Computed values

compound & space group & system & theory & remark & result \\
\hline
PbO$_2$ (plumbic oxide) & C2/m & - & WC & - & density of states within about 0.2 eV of the Fermi energy 0.142 states/eV per atom \\
PbGeSi$_2$O$_8$ & Immm & - & r²SCAN & - & ρ 6.649 g/cm^3; mean nearest-neighbour distance 1.833 Å; lattice constant a 5.837 Å; b lattice parameter 6.185 Å; lattice parameter c 6.419 Å; Pb-site bond length averaged over the 6 nearest neighbours 2.083 Å \\
Ru-Zn compound Ru$_3$Zn & P$\bar{6}$m2 & -1% biaxial strain in the (10-10) plane & GGA-PBEsol & - & density of states within about 0.2 eV of the Fermi energy 0.581 states/eV per atom; average v$_F$ 5.002 10⁵ m/s; energy relative to the unstrained structure 4.522 meV/atom; ⟨σ$_∥$⟩ (tension positive) -5.650 GPa \\
barium zirconium titanium sulfide (Ba$_2$ZrTiS$_6$) & Fm$\bar{3}$m & - & r²SCAN & - & enthalpy of formation -2.03 eV per atom \\
SrBa$_2$H$_3$O$_3$Br$_3$ & R3 & +2% uniaxial strain along [11-20] & BEEF-vdW & - & mean atomic volume 22.8 Å^3/atom \\
ReNCl$_4$ (rhenium nitride tetrachloride) & I4 & at 6 GPa & rVV10 & - & lowest optical-branch frequency at the BZ center (negative for an imaginary mode) 140.8 1/cm \\
PbCdAu$_2$S$_2$Se$_2$ & Fmm2 & on the lattice of Ag2CdPbS2Se2 & vdW-DF3-opt1 & - & theoretical energy band gap 0.00 eV \\
nickel tin antimonide (NiSnSb) & R$\bar{3}$m & - & SCAN & - & density of states within about 0.2 eV of the Fermi energy 0.485 states/eV per atom \\
tetragonal Fe2TbB2 & I4/mmm & - & GGA-PBEsol & - & enthalpy of formation -0.50 eV per atom \\
Mg3CdO2S2 & C2 & on the lattice of Mg3ZnO2S2 & GGA-PBEsol & without LO-TO splitting & highest phonon wavenumber at q = 0 (without LO–TO splitting) 584 1/cm \\
Hg$_2$Zn$_2$STe$_3$ & R3m & - & MACE-MPA-0 (machine-learned potential) & - & bulk modulus 42 GPa \\
La$_2$CaGeN & P4/mmm & on the lattice of CaLa2SnN & GGA-PBEsol & without LO-TO splitting & highest phonon wavenumber at q = 0 (without LO–TO splitting) 300 1/cm \\
CaCuGe & P-6m2 & - & r2SCAN+SOC & - & enthalpy of formation -0.50 eV per atom \\
Ca-Pd-In compound Ca$_2$Pd$_2$In & Immm & - & r2SCAN+rVV10 & doubtful: it includes the strain energy of another functional's geometry & enthalpy of formation -0.74 eV per atom \\
MgCN$_2$ (magnesium carbodiimide) & R$\bar{3}$m & +2.25% biaxial strain in the (0001) plane, other dimensions held & r²SCAN & - & energy relative to the unstrained structure 6.130 meV/atom; ⟨σ$_∥$⟩ (tension positive) 4.210 GPa \\
La-Pd-Zn compound La$_2$PdZn$_2$ & C2/m & - & HISS & - & theoretical energy band gap 0.00 eV \\
InCa$_2$SbO$_6$ & C2/m & +1.6% biaxial strain in the (100) plane & r²SCAN & - & lattice constant a 9.678 Å; b lattice parameter 5.739 Å; lattice parameter c 5.712 Å; ρ 5.316 g/cm^3; mean nearest-neighbour distance 2.078 Å; shortest O–neighbor distance in the first coordination shell 1.987 Å \\
niobium arsenide (Nb$_2$As) & I4/mmm & - & GGA-PBEsol & - & enthalpy of formation -0.47 eV per atom \\
KBe2BO3F2 & R32 & - & GGA-PBEsol & without LO-TO splitting & highest phonon wavenumber at q = 0 (without LO–TO splitting) 1298 1/cm \\
Ti-Ta-Al compound TiTaAl$_2$ & Cmmm & - & r²SCAN & - & electrical resistivity at 300 K 16.2 μΩ·cm \\
Ti-Pt compound Ti$_2$Pt$_3$ & I4/mmm & - & GGA-PBEsol & - & mean atomic volume 15.0 Å^3/atom \\
LaHBr$_2$ & P6$_3$/mmc & - & LDA (VWN) & - & theoretical energy band gap 3.36 eV \\
Hf-Rh compound Hf$_2$Rh & I4/mcm & - & HSE06 & - & density of states within about 0.2 eV of the Fermi energy 0.883 states/eV per atom \\
cobalt hafnium silicide (Co$_2$HfSi$_2$) & I4/mmm & -2% biaxial strain in the (110) plane & HSE06 & - & mean atomic volume 12.6 Å^3/atom \\